Simulation summary

* BiPd4As3 (0 1 0) in Imm2, No. 44, 18.0 Å film: DFT (PBEsol) WF 4.96 eV
* In3Y4Mg, (100) slab, about 10 Å thick ({110} on the underlying cubic axes), with Pb for the outermost In: r2SCAN meta-GGA near-Fermi-level density of states (DOS, window half-width ≈ 0.2 eV) 0.732 states/eV per atom
* Al7Ag5 in P2/m, No. 10, neutral Ag vacancy (next to 6 Ag and 6 Al), 24-atom cell, Al-rich: MACE-MPA-0 (machine-learned potential) formation energy 0.44 eV
* AlAgCoTi in P4mm, No. 99, neutral Al-on-Ag antisite defect, 32-atom cell, from the pure elements: DFT-LDA (remark: doubtful: it includes the strain energy of another functional's geometry) formation energy -0.13 eV
* Ag4Sc3Ge2 in P31m, No. 157, neutral Ag-on-Sc antisite defect, 27-atom cell: HSE06 hybrid DFT near-Fermi-level density of states (DOS, window half-width ≈ 0.4 eV) 0.370 states/eV per atom
* RhTa5 (0 1 0) in Cmmm, No. 65, 13.6 Å film: MS-PBEl near-Fermi-level density of states (DOS, window half-width ≈ 0.2 eV) 0.946 states/eV per atom
* CuPdBa2P2 (11-20) in P-6m2, No. 187, 8.3 Å film: r2SCAN meta-GGA mean nearest-neighbour (NN) spacing 2.577 Å, vertical distance between the film's topmost and bottommost nuclei 6.583 Å, shortest interatomic distance 2.241 Å
* ScSeS in C2/m, No. 12: TM (remark: doubtful: it includes the strain energy of another functional's geometry) formation energy per atom -1.57 eV per atom
* Mo3TiSe5Te3 in P1, No. 1, neutral Mo vacancy (site 1 of 3), 24-atom cell, from the pure elements: MS-PBEl (remark: doubtful: it includes the strain energy of another functional's geometry) formation energy 4.22 eV
* BiTaTi2, (110) slab, about 12 Å thick, with As for the outermost Bi: HSE06 hybrid DFT WF 4.13 eV
* Y5La3S8 in R-3m, No. 166, neutral S vacancy (next to 3 La and 3 Y), 32-atom cell, from the pure elements: SevenNet-l3i5 (machine-learned potential) formation energy 4.41 eV
* CuCaAs (10-10) in P-62m, No. 189, 5.8 Å film: r2SCAN meta-GGA (remark: doubtful) WF 2.67 eV